Simulation summary

[DFT (r2SCAN)] monoclinic InGaZnO4 (No. 10), nitrogen-magnesium pair (N_O–Mg_Zn), cation-ordered model, O sublattice site surrounded by 2 Ga + 2 Zn at 1.99 Å on average, spin moment 1 μB at charge +2 and 0 μB at charge +1, higher-energy local minimum at charge +1 (remark: one charge is never the lowest (negative U); the pair isn't bound at some charges): mass-weighted displacement ΔQ between the charge states (+2/+1) = 2.84 amu^½ Å, largest displacement of an atom between the charge states (+2/+1) = 0.20 Å
[DD-r2SCAN] m-ZrO2, carbon substitutional on oxygen, O site with 3 Zr ligands, mean bond length 2.09 Å, net spin moment 1 μB when the charge is +3 and 2 μB when it is +2 (remark: it has rearranged away from the named sites; one charge is never the lowest (negative U); the spin is unsure): mass-weighted displacement ΔQ between the charge states (+3/+2) = 5.92 amu^½ Å, largest displacement of an atom between the charge states (+3/+2) = 1.02 Å
[DD-r2SCAN] β-Si3N4 (No. 176), germanium-carbon pair (Ge_Si–C_Si), net magnetization 0 μB (q = -2), 1 μB (q = -3), metastable geometry for q = -2 (remark: one charge is never the lowest (negative U)): mass-weighted displacement ΔQ between the charge states (-2/-3) = 5.46 amu^½ Å, largest displacement of an atom between the charge states (-2/-3) = 0.89 Å
[hybrid DFT (HSE06)] c-Si, tellurium-boron pair (Te_Si–B_Si), net magnetization 0 μB (q = +1), 1 μB (q = 0) (remark: depends on the cell's size): mass-weighted displacement ΔQ between the charge states (+1/0) = 0.36 amu^½ Å, largest displacement of an atom between the charge states (+1/0) = 0.03 Å
[hybrid DFT (HSE06)] interstitial Zn near the interface of amorphous SiO2 on amorphous InGaZnO4 (model 2), 0.7 Å into the amorphous SiO2 from interface 1, bonded to 4 O at charge +2, bonded to 4 O at charge 0 (remark: one site in one model; includes a wider rearrangement of the stack; not converged with the cell's size; this method missed its lab check; includes rebonding): mass-weighted displacement ΔQ between the charge states (+2/0) = 33.6 amu^½ Å
[hybrid DFT (HSE06)] oxygen interstitial near the heterointerface of an amorphous HfO2 film on amorphous InGaZn4O7, on the a-HfO2 side, 0.1 Å from interface 2, bonds: 1 O at charge +2, 2 Hf and 1 In at charge -2 (remark: one site in one model; one charge is only metastable; the defect moves or rebonds away from this site; its depth differs with its charge; this method missed its lab check; includes rebonding): mass-weighted displacement ΔQ between the charge states (0/-1) = 21.7 amu^½ Å
[hybrid DFT (HSE06)] Al at the Si site near the Si3N4-on-Al0.25Ga0.75N polar-face interfaces, 2.6 Å deep in a-Si3N4 beyond interface no. 1 (metal-polar Al0.25Ga0.75N(0001)), site bound to 4 N (remark: one site in one model; involves a charge at which the stack's own anions bond to each other; the defect moves or rebonds away from this site; not converged with the cell's size; this method missed its lab check; includes rebonding): mass-weighted displacement ΔQ between the charge states (+1/-1) = 9.7 amu^½ Å
[hybrid DFT (HSE06)] ordered Hf0.5Zr0.5O2 (No. 7), titanium substitutional on hafnium, net magnetization 1 μB (q = +1), 0 μB (q = 0) (remark: the same atoms are lower as another defect): mass-weighted displacement ΔQ between the charge states (+1/0) = 3.02 amu^½ Å, largest displacement of an atom between the charge states (+1/0) = 0.24 Å
[hybrid DFT (HSE06)] 3C-SiC (No. 216), gold substitutional on silicon, net magnetization 1 μB (q = +2), 2 μB (q = +1): mass-weighted displacement ΔQ between the charge states (+2/+1) = 0.71 amu^½ Å, largest displacement of an atom between the charge states (+2/+1) = 0.05 Å
[DFT (r2SCAN)] alpha-Al2O3 (No. 167), carbon substitutional on oxygen, net magnetization 1 μB (q = -1), 0 μB (q = -2), metastable geometry for q = -1: mass-weighted displacement ΔQ between the charge states (-1/-2) = 1.54 amu^½ Å, largest displacement of an atom between the charge states (-1/-2) = 0.12 Å
[hybrid DFT (HSE06)] periclase (MgO), zirconium substitutional on magnesium, net magnetization 0 μB (q = +2), 1 μB (q = +1): mass-weighted displacement ΔQ between the charge states (+2/+1) = 1.11 amu^½ Å, largest displacement of an atom between the charge states (+2/+1) = 0.11 Å
[hybrid DFT (HSE06)] anatase TiO2 (I41/amd), N on O's site, net spin 1 μB at charge +2 and 0 μB at charge +1, in a metastable form at charge +1 (remark: one charge is never the lowest (negative U); it has rearranged away from the named sites): mass-weighted displacement ΔQ between the charge states (+2/+1) = 4.22 amu^½ Å, largest displacement of an atom between the charge states (+2/+1) = 0.63 Å
[HISS] wurtzite GaN (P63mc), As on N's site next to a vacancy of N, net spin 0 μB at charge +1 and 1 μB at charge 0, in a metastable form at charge +1: mass-weighted displacement ΔQ between the charge states (+1/0) = 3.19 amu^½ Å, largest displacement of an atom between the charge states (+1/0) = 0.21 Å
[hybrid DFT (HSE06)] N on O's site near the interface of SiO2 on Si(001), 0.5 Å into the amorphous SiO2 from interface 2, at a site bonded to 2 Si (remark: one site in one model; one charge is only metastable; includes a wider rearrangement of the stack; this method missed its lab check; includes rebonding): mass-weighted displacement ΔQ between the charge states (+1/0) = 15.6 amu^½ Å
[HISS] cubic diamond (C), substitutional platinum, net magnetization 3 μB (q = -1), 2 μB (q = -2): mass-weighted displacement ΔQ between the charge states (-1/-2) = 1.49 amu^½ Å, largest displacement of an atom between the charge states (-1/-2) = 0.10 Å
[HISS] tetragonal HfSiO4 (No. 141), lanthanum substitutional on hafnium, net magnetization 1 μB (q = 0), 0 μB (q = -1): mass-weighted displacement ΔQ between the charge states (0/-1) = 3.86 amu^½ Å, largest displacement of an atom between the charge states (0/-1) = 0.41 Å
[hybrid DFT (HSE06)] tungstenite (WS2) (No. 194), tungsten vacancy, net magnetization 0 μB (q = 0), 1 μB (q = -1): mass-weighted displacement ΔQ between the charge states (0/-1) = 1.67 amu^½ Å, largest displacement of an atom between the charge states (0/-1) = 0.07 Å
[hybrid DFT (HSE06)] monoclinic HfO2, nickel interstitial, net magnetization 0 μB (q = 0), 1 μB (q = -1) (remark: one charge is never the lowest (negative U)): mass-weighted displacement ΔQ between the charge states (0/-1) = 2.53 amu^½ Å, largest displacement of an atom between the charge states (0/-1) = 0.18 Å
[HISS] hexagonal La2O3 (No. 164), bismuth substitutional on lanthanum, net magnetization 1 μB (q = +1), 0 μB (q = 0) (remark: one charge is never the lowest (negative U)): mass-weighted displacement ΔQ between the charge states (+1/0) = 2.50 amu^½ Å, largest displacement of an atom between the charge states (+1/0) = 0.13 Å
[hybrid DFT (HSE06)] C occupying one Si site near the interface between (1-100)-oriented 4H-SiC and its SiO2 overlayer, z = 0.3 Å into a-SiO2 (z = 0 at interface 1), bonding neighbors: 1 C, 3 O (remark: one site in one model; one charge is only metastable; this method missed its lab check; includes rebonding): mass-weighted displacement ΔQ between the charge states (+2/0) = 4.0 amu^½ Å
[hybrid DFT (HSE06)] oxygen interstitial near the heterointerface of an amorphous ZrO2 film on amorphous Al2O3, in Al2O3 (amorphous), d = 1.5 Å from interface 1, bonded neighbours 1 Al + 3 Zr and 3 Al + 1 Zr in charge states +2 and -2, respectively (remark: one site in one model; includes a wider rearrangement of the stack; not converged with the cell's size; this method missed its lab check; includes rebonding): mass-weighted displacement ΔQ between the charge states (0/-2) = 21.4 amu^½ Å
[hybrid DFT (HSE06)] interstitial O near the Al2O3/Ga-terminated GaAs(001) interface, 6.2 Å into the amorphous Al2O3 from interface 1, the upper cation-terminated (001) face of GaAs against Al2O3, bonded to 1 Al + 1 O at charge 0, bonded to 3 Al at charge -2 (remark: one site in one model; one charge is only metastable; the defect moves or rebonds away from this site; not converged with the cell's size; its depth differs with its charge; this method missed its lab check; includes rebonding): mass-weighted displacement ΔQ between the charge states (0/-2) = 18.8 amu^½ Å
[DFT (r2SCAN)] zincite (ZnO), osmium substitutional on zinc, net magnetization 2 μB (q = +2), 3 μB (q = +1), metastable geometry for q = +2 (remark: the spin is unsure): mass-weighted displacement ΔQ between the charge states (+2/+1) = 5.11 amu^½ Å, largest displacement of an atom between the charge states (+2/+1) = 0.27 Å
[DD-r2SCAN] rutile SnO2 (No. 136), nitrogen substitutional on oxygen, net magnetization 1 μB (q = 0), 0 μB (q = -1): mass-weighted displacement ΔQ between the charge states (0/-1) = 2.40 amu^½ Å, largest displacement of an atom between the charge states (0/-1) = 0.12 Å
[hybrid DFT (HSE06)] interstitial H near the interface of HfO2 on GaN(0001), 0.1 Å into the GaN from interface 2, the N face, (000-1), of GaN against HfO2, bonded to 1 N at charge +1, bonded to 3 Hf at charge -1 (remark: one site in one model; includes a wider rearrangement of the stack; not converged with the cell's size; this method missed its lab check; includes rebonding): mass-weighted displacement ΔQ between the charge states (+1/-1) = 42.3 amu^½ Å
[hybrid DFT (HSE06)] oxygen interstitial near the heterointerface of an amorphous HfO2 film on amorphous InGa3Zn2O8, 0.2 Å inside amorphous InGa3Zn2O8 from interface 1, 1×Hf + 1×O + 1×Zn bonding in charge state 0, 1×Hf + 1×In + 1×Zn in charge state -2 (remark: one site in one model; a metastable level; the glass itself may hold the carrier; not converged with the cell's size; this method missed its lab check; includes rebonding): mass-weighted displacement ΔQ between the charge states (0/-1) = 23.2 amu^½ Å
[DD-r2SCAN] wurtzite AlN (P63mc), B on Al's site next to a vacancy of N, net spin 0 μB at charge +3 and 1 μB at charge +2: mass-weighted displacement ΔQ between the charge states (+3/+2) = 2.97 amu^½ Å, largest displacement of an atom between the charge states (+3/+2) = 0.37 Å
[HISS] zinc-blende GaP (F-43m), Ta on Ga's site, net spin 2 μB at charge 0 and 1 μB at charge -1 (remark: the spin is unsure; one charge would lose its carrier to a band): mass-weighted displacement ΔQ between the charge states (0/-1) = 0.94 amu^½ Å, largest displacement of an atom between the charge states (0/-1) = 0.04 Å
[hybrid DFT (HSE06)] hydrogen interstitial near the heterointerface of an amorphous HfO2 film on amorphous Al2O3, on the a-Al2O3 side, 1.0 Å from interface 1, bonds: 1 O at charge +1, 1 Al and 1 Hf at charge -1 (remark: one site in one model; this method missed its lab check; includes rebonding): mass-weighted displacement ΔQ between the charge states (+1/-1) = 10.9 amu^½ Å
[DFT (r2SCAN)] bixbyite In2O3 (No. 206), carbon substitutional on oxygen, net magnetization 0 μB (q = +6), 1 μB (q = +5) (remark: it has rearranged away from the named sites; one charge is never the lowest (negative U); an unsure charge correction): mass-weighted displacement ΔQ between the charge states (+6/+5) = 2.31 amu^½ Å, largest displacement of an atom between the charge states (+6/+5) = 0.12 Å
[DD-r2SCAN] antiferrodistortive SrTiO3, silver substitutional on titanium, net magnetization 1 μB (q = 0), 2 μB (q = -1) (remark: one charge is never the lowest (negative U); depends on the cell's size; may include a distortion of the host itself): mass-weighted displacement ΔQ between the charge states (0/-1) = 1.98 amu^½ Å, largest displacement of an atom between the charge states (0/-1) = 0.14 Å
[DD-r2SCAN] alpha-quartz SiO2, vacancy-fluorine pair (V_O–F_O), net magnetization 0 μB (q = +3), 1 μB (q = +2), metastable geometry for q = +3 (remark: one charge is never the lowest (negative U); the pair isn't bound at some charges; an unsure charge correction): mass-weighted displacement ΔQ between the charge states (+3/+2) = 5.69 amu^½ Å, largest displacement of an atom between the charge states (+3/+2) = 0.82 Å